Simulation summary

According to r2SCAN+SOC, Ce2PbCs2Se6 [C2/m, No. 12] has a spin splitting ΔEVB of 0.00 meV, a spin-splitting coefficient αVB of 0.00 eV Å, a spin-orbit-induced spin splitting in the conduction band of 0.00 meV and a conduction-band spin-splitting constant α of 0.00 eV Å. At the r2SCAN level, Ga2CuPd2Mg [P-3m1, No. 164] shows a G-modulus of 34.6 GPa, a Young's modulus (Y) of 92.0 GPa, a negative ratio of transverse to axial strain of 0.33, a mass density of 8.38 g/cm³, a bulk modulus B of 88.4 GPa and a universal anisotropy index (5G_V/GR + KV/KR − 6) of 1.8. According to r2SCAN, Fe2TaSn [Fm-3m] has a mean atoms-in-molecules (AIM) basin volume for Fe of 13.2 Å3, a mean atoms-in-molecules (AIM) basin volume for Ta of 14.9 Å3 and a mean atoms-in-molecules (AIM) basin volume for Sn of 17.5 Å3. At the r2SCAN level, RuCaGe3 [I4mm, No. 107] shows an orbital-resolved DOS at EF for Ca 3d (eV⁻¹ per Ca atom) of 0.34, an orbital-resolved DOS at EF for Ru 4d (eV⁻¹ per Ru atom) of 0.85, an orbital-resolved DOS at EF for Ge 4s (eV⁻¹ per Ge atom) of 0.063 and an orbital-resolved DOS at EF for Ge 4p (eV⁻¹ per Ge atom) of 0.35. According to r2SCAN, CuNi3La4 [Pmm2, No. 25] has a CIELAB lightness of 80, a redness (a*) of 0.00, a CIE b* of 2 and a C* of 2. At the r2SCAN+rVV10 shifted to the HSE06 gap level, S [Cc, No. 9] shows a n(0) of 2.14, an electronic contribution to the dielectric constant of 4.58, a n(589 nm) of 2.28, a birefringence Δn at long wavelengths of 0.317, a birefringence at a wavelength of 589 nm of 0.409 and an Abbe number of 10. Experiment gives S (orthorhombic, Fddd) a refractive index of 2.04 (at 589 nm, single value). Experiment gives S (sulphur, Fddd) a size of the birefringence of 0.287 (at 589 nm, gamma minus alpha). At the r2SCAN+rVV10 level, PdSb2F12 [P-1] shows a rate of change of the band gap with pressure of -36.3 meV/GPa, a theoretical slope of Eg versus the natural logarithm of volume of 0.76 eV, a theoretical dE_g^dir/d ln V of 0.75 eV and a bulk modulus B of 21.0 GPa. At the r2SCAN+rVV10 level, Sc2OI3 [C2/m, No. 12] shows an energy spacing of the two uppermost valence bands of 1.84 eV.